DFT results

Task: estimate the r²SCAN+rVV10//rev-vdW-DF2 result for SiHCl₃(ads) → SiCl₃(ads) + H(ads) on Si-terminated NiSi₂(111), CH₂CHCH₂-precovered at 5.2 nm⁻² (1.15 nm² cell) (remark: the same calculation in rev-vdW-DF2 missed its lab check on clean surfaces' barriers; the layer has a lower arrangement that the search missed; the surface itself rearranges; the search may have missed a lower arrangement of the layer; no saddle was found on the path).
Answer: energy of the proposed path's top relative to the gas-phase reactant 0.55 eV

Q: What does optB88-vdW//rev-vdW-DF2 give for the reaction I2* → 2 I* on Al/Ni-terminated NiAl(110) (remark: the same calculation in rev-vdW-DF2 missed its lab check; no saddle, as the path falls straight to the products; a reactant or product has no intact minimum)?
A: The energy of the proposed path's top relative to the gas-phase reactant is -1.35 eV.

Task: estimate the RPBE//rev-vdW-DF2 result for the reaction Cu(hfac)(vtms)* → Cu(hfac)* + vtms* on Al-terminated θ-CuAl2(001) precovered with 5.5 C2H5 per nm² (1.83 nm² cell, hfac: hexafluoroacetylacetonate, vtms: vinyltrimethylsilane, SiC5H12) (remark: the surface itself rearranges; no saddle was found on the path).
Answer: energy of the proposed path's top relative to the gas-phase reactant 1.81 eV

Task: estimate the optB88-vdW//rev-vdW-DF2 result for the reaction O3* → O2* + O* on Rh(211) precovered with 7.5 O per nm² (1.07 nm² cell) (remark: the same calculation in rev-vdW-DF2 missed its lab check on clean surfaces' barriers; the layer rearranges into a higher form than its reference, and a lower one may exist; any barrier to entering the layer is left out; no saddle, as the path falls straight to the products).
Answer: energy of the proposed path's top relative to the gas-phase reactant -2.04 eV